Calculated properties

formula	symmetry	method	result
Sc$_2$RhPuO$_8$	Cmmm, no. 65	r2SCAN+U	nearest neighbours (Rh–O) 1.95 Å; nearest neighbours (Pu–O) 2.03 Å; nearest neighbours (Sc–O) 2.06 Å
Ba$_2$BiSb$_2$	Immm, no. 71	r2SCAN+rVV10	field gradient Vzz (Ba) 3.33 ×10²¹ V/m²; field gradient's asymmetry (Ba) 0.26; quadrupole coupling size (Ba) 19.0 MHz; highest NQR line (Ba) 9.61 MHz; field gradient Vzz (Bi) -127 ×10²¹ V/m²; field gradient's asymmetry (Bi) 0.30
Ag$_2$PbTiF$_8$	P2/m, no. 10	r²SCAN	hole mass (along b) 4.7 m_e; hole mass (normal to the ab plane) 9.6 m_e
La$_3$Rh$_2$Al$_9$	Immm, no. 71	r²SCAN	absorption of a small sphere in water (400 to 700 nm) 14 μm²/μm³; absorption of a small sphere in water (700 to 1350 nm) 4.2 μm²/μm³
HfNiIrPt	Pmmm, no. 47	r²SCAN	absorption of a small sphere in water (400 to 700 nm) 7.3 μm²/μm³; absorption of a small sphere in water (700 to 1350 nm) 3.5 μm²/μm³
Mg30FeSnO32	P4/mmm, no. 123	r2SCAN+U	electron density of states mass 1.7 m_e; effective density of conduction states at 300 K 5.5e+19 per cm³; distance to the next conduction band of its spin 0.00 eV; hole mass 3.0 m_e; hole density of states mass 5.6 m_e; effective density of valence states at 300 K 3.3e+20 per cm³
BGGS	P1, no. 1	r²SCAN	distance to the next valence band 0.11 eV
Y$_4$Rh$_7$Bi$_6$	Im$\bar{3}$m, no. 229	r²SCAN	interband ε2 (3 eV) 12; interband ε2 (5 eV) 10
BaAl(BO3)F2	P-62c	r²SCAN	quadrupole coupling size (Al) 5.45 MHz; highest NQR line (Al) 1.63 MHz; field gradient Vzz (B) 2.56 ×10²¹ V/m²; field gradient's asymmetry (B) 0.00; quadrupole coupling size (B) 2.51 MHz; highest NQR line (B) 1.26 MHz
RuPdPt$_6$	P4/mmm, no. 123	r²SCAN	states at the Fermi level per eV per atom of its element (Ru 4d) 1.44; states at the Fermi level per eV per atom of its element (Pd 4d) 1.16; states at the Fermi level per eV per atom of its element (Pt 5d) 1.35
YMgO	Cmce, no. 64	r²SCAN	volume 21.0 Å³/atom
RbTl$_2$BiBr$_6$	R3, no. 146	r2SCAN + spin-orbit coupling	r2SCAN gap with the coupling 2.55 eV